Calculated properties

r²SCAN predicts that F segregated at the Σ9 (221)[1-10] symmetric tilt grain boundary in fcc Rh (most stable site, one solute atom per 0.87 nm²) has a r_min(F–Rh) measured from the solute of 2.06 angstrom, an atoms-in-molecules (AIM) charge of the F solute atom of -0.68 e, a Hirshfeld magnetic moment of the F solute of 0.00 μ_B and a Voronoi volume of the F solute of 15.1 Å3.